{"formula": "Si2Cl6 adsorbed on the CH3O-precovered Si-terminated TaSi2(10-12) surface (6.5 CH3O/nm²)", "case": "in-plane cell area 1.53 nm²", "xc": "RPBE//rev-vdW-DF2", "remark": "the same calculation in rev-vdW-DF2 missed its lab check on clean surfaces", "energy of adsorption (negative = exothermic) [eV]": 0.26, "ΔΔE_ads vs. clean surface (positive = weaker binding) [eV]": -0.16}